{"formula": "Mn3In2Sb3O14", "sg": "C2/m", "xc": "r2SCAN+U", "mean Bader atomic volume of manganese [Å^3]": 9.8, "mean Bader atomic volume of indium [Å^3]": 12.5, "mean Bader atomic volume of antimony [Å^3]": 8.7, "mean Bader atomic volume of oxygen [Å^3]": 12.7}
{"formula": "Li3SrCrN3", "sg": "R-3", "xc": "r²SCAN", "mean Bader atomic volume of lithium [Å^3]": 3.1, "mean Bader atomic volume of strontium [Å^3]": 16.8, "mean Bader atomic volume of chromium [Å^3]": 10.6, "mean Bader atomic volume of nitrogen [Å^3]": 18.5}
{"formula": "langasite-type STGS", "xc": "r²SCAN", "mean Bader atomic volume of strontium [Å^3]": 17.2, "mean Bader atomic volume of gallium [Å^3]": 8.1, "mean Bader atomic volume of tantalum [Å^3]": 8.8, "mean Bader atomic volume of silicon [Å^3]": 2.9, "mean Bader atomic volume of oxygen [Å^3]": 15.2}
{"formula": "Ni8RuRh2", "sg": "C2/m", "xc": "r²SCAN", "mean Bader atomic volume of nickel [Å^3]": 10.6, "mean Bader atomic volume of ruthenium [Å^3]": 14.0, "mean Bader atomic volume of rhodium [Å^3]": 14.5}
{"formula": "CaCuCmO3Cl", "sg": "P4/nmm", "xc": "r2SCAN+U", "mean Bader atomic volume of calcium [Å^3]": 12.4, "mean Bader atomic volume of copper [Å^3]": 10.3, "mean atomic basin volume of curium from Bader analysis [Å^3]": 16.5, "mean Bader atomic volume of oxygen [Å^3]": 12.2, "mean Bader atomic volume of chlorine [Å^3]": 27.3}
{"formula": "Sc3CuAu2", "sg": "P4/mmm", "xc": "r²SCAN", "mean Bader atomic volume of scandium [Å^3]": 11.2, "mean Bader atomic volume of copper [Å^3]": 22.7, "mean Bader atomic volume of gold [Å^3]": 27.6}
{"formula": "Ba2Rh2In", "sg": "C2/c", "xc": "r²SCAN", "mean Bader atomic volume of barium [Å^3]": 27.3, "mean Bader atomic volume of rhodium [Å^3]": 26.8, "mean Bader atomic volume of indium [Å^3]": 26.5}
{"formula": "AcZnIO6", "sg": "P312", "xc": "r²SCAN", "mean Bader atomic volume of zinc [Å^3]": 8.9, "mean Bader atomic volume of actinium [Å^3]": 22.8, "mean Bader atomic volume of iodine [Å^3]": 8.4, "mean Bader atomic volume of oxygen [Å^3]": 14.8}
{"formula": "Ca2RhAu3Ga4", "sg": "P-4m2", "xc": "r²SCAN", "mean Bader atomic volume of calcium [Å^3]": 13.9, "mean Bader atomic volume of rhodium [Å^3]": 21.2, "mean Bader atomic volume of gold [Å^3]": 26.5, "mean Bader atomic volume of gallium [Å^3]": 16.2}
{"formula": "Tl5Se2Cl", "sg": "P4/ncc", "xc": "r2SCAN+rVV10", "mean Bader atomic volume of thallium [Å^3]": 29.0, "mean Bader atomic volume of selenium [Å^3]": 30.5, "mean Bader atomic volume of chlorine [Å^3]": 28.4}
{"formula": "BaCoF4", "sg": "I4/mcm", "xc": "r2SCAN+U", "mean Bader atomic volume of barium [Å^3]": 23.4, "mean Bader atomic volume of cobalt [Å^3]": 12.0, "mean Bader atomic volume of fluorine [Å^3]": 15.8}
{"formula": "YTi2", "sg": "Cmcm", "xc": "r²SCAN", "mean Bader atomic volume of yttrium [Å^3]": 19.6, "mean Bader atomic volume of titanium [Å^3]": 24.0}
{"formula": "MnTi4Se8", "sg": "F-43m", "xc": "r²SCAN", "mean Bader atomic volume of manganese [Å^3]": 14.7, "mean Bader atomic volume of titanium [Å^3]": 10.1, "mean Bader atomic volume of selenium [Å^3]": 30.1}
{"formula": "BaCu2AlS4", "sg": "I222", "xc": "r²SCAN", "mean Bader atomic volume of barium [Å^3]": 25.7, "mean Bader atomic volume of copper [Å^3]": 15.1, "mean Bader atomic volume of aluminum [Å^3]": 5.1, "mean Bader atomic volume of sulfur [Å^3]": 29.1}
{"formula": "oxygen", "sg": "P42/mnm", "xc": "r2SCAN+rVV10", "mean Bader atomic volume of oxygen [Å^3]": 14.9}
{"formula": "Rb4CaBr6", "sg": "R-3c", "xc": "r2SCAN+rVV10", "mean Bader atomic volume of rubidium [Å^3]": 28.7, "mean Bader atomic volume of calcium [Å^3]": 13.5, "mean Bader atomic volume of bromine [Å^3]": 43.1}